Simulation summary

[r2SCAN] MnCo8 (I4/mmm): G = 81 GPa, Young's modulus = 214 GPa
[r2SCAN] Ir2HfSi (Pnma): G = 92 GPa, Young's modulus = 247 GPa